Computed values

r2SCAN gives BaNiCuAs2 (101) (I-4m2) (As-terminated, with Cu beneath and, on the other side, As-terminated, with Ni beneath) a γ_avg of 0.72 J m⁻² and a mean tensile surface stress τ (in-plane average) of 1.1 N/m.

r2SCAN predicts that the (111) surface of Na11Li5Ba14N6 (F-43m) (ending in Na over 3 Na and, on the other side, ending in 3 Na over Ba) has a γ_avg of 0.21 J m⁻² and a mean tensile surface stress τ (in-plane average) of 0.3 N/m.

r2SCAN gives hexagonal BaTiS3 (10-11) (P6_3/mmc) (terminated by 2 S, with Ti beneath and, on the other side, BaS-terminated, with Ti beneath) a γ_avg of 0.48 J m⁻² and a mean tensile surface stress τ (in-plane average) of 0.7 N/m.

r2SCAN+rVV10 predicts that Hg2CdTe3 (001) (Cc) (Hg2Cd-terminated, with 3 Te beneath and, on the other side, terminated by 3 Te, with Hg2Cd beneath) has a γ_avg of 0.58 J m⁻² and a mean tensile surface stress τ (in-plane average) of 0.8 N/m.

r2SCAN predicts that Zn2SiO4 (10-11) (R-3) (terminated by O (out of ZnO), with Zn, Zn, O, Si, 2 O (out of 3 O) and 3 O beneath and, on the other side, terminated by O (out of 3 O), with Zn, Si, O, Zn (out of ZnO) and 2 O beneath) has a γ_avg of 1.35 J m⁻², an energy of occupied surface states above the valence band maximum of 0.79 eV and a mean tensile surface stress τ (in-plane average) of -0.1 N/m.

r2SCAN predicts that ErZnTl (20-23) (P6_3/mmc) (Tl-terminated, with Er beneath and, on the other side, Zn-terminated, with Er beneath) has a γ_avg of 1.07 J m⁻² and a mean tensile surface stress τ (in-plane average) of 1.0 N/m.

r2SCAN gives NiPd3Si4 (100) (P2_1/m) (terminated by half a plane of Si, with Si, Si and Ni2Pd2 beneath and, on the other side, terminated by half a plane of Si, with Si and 4 Pd beneath) a γ_avg of 1.76 J m⁻² and a mean tensile surface stress τ (in-plane average) of 2.1 N/m.

r2SCAN gives Ag2BeSiSe4 (001) (I-4) (terminated by half a plane of AgBe, with 2 Se beneath) a γ_avg of 0.49 J m⁻², an energy of occupied surface states above the valence band maximum of 0.44 eV and a mean tensile surface stress τ (in-plane average) of -0.2 N/m.